Calculated properties

We ran LAK on r²SCAN geometries on an O atom (bonded to 1 In and 2 Ga; to 1 In and 3 Ga without the defect; 1.78 Å from the defect) at an O vacancy (charge +2; the missing O was bonded to 2 Ga and 1 Zn; nearest metals Ga at 2.3 Å, Zn at 2.4 Å, Ga at 2.4 Å, Ga at 3.1 Å and In at 3.5 Å) in non-crystalline InGaZnO4 (remark: such values missed their lab check; a learned potential made the glass) and found that its oxygen-17 quadrupolar coupling C_Q is -4.47 MHz.
When an O atom (bonded to 2 In and 1 Ga at 1.84 to 2.23 Å) in amorphous indium gallium zinc oxide with an atomic ratio of In:Ga:Zn = 2:2:1 (defect-free, quenched sample 8) is calculated with r²SCAN with semicore states (remark: such values missed their lab check; a learned potential made the glass), the oxygen-17 quadrupolar coupling C_Q is 3.10 MHz.
We ran HSE06 on r²SCAN geometries on an O atom (bonded to 4 In; 2.45 Å from the defect) at interstitial H (charge -1; as H on metal; nearest metals In at 1.9 Å, In at 2.0 Å, In at 2.8 Å, In at 2.8 Å and In at 3.3 Å) in non-crystalline In2O3 (remark: such values missed their lab check; a learned potential made the glass; usually not the lowest form at this charge) and found that its oxygen-17 quadrupolar coupling C_Q is -2.99 MHz.
When an O atom (bonded to 1 Ga and 2 Zn at 1.83 to 1.96 Å) in amorphous indium gallium zinc oxide with an atomic ratio of In:Ga:Zn = 1:3:6 (defect-free, quenched sample 1) is calculated with LAK on r²SCAN geometries (remark: such values missed their lab check; a learned potential made the glass), the oxygen-17 quadrupolar coupling C_Q is 5.33 MHz.